Compound, Symmetry, Theory, Density [g/cm^3], ΔE vs. competing phases [meV/atom], expt.
orthorhombic TlF, Pbcm, rev-vdW-DF2, 8.45, -206, density 8.36 g/cm³ (orthorhombic)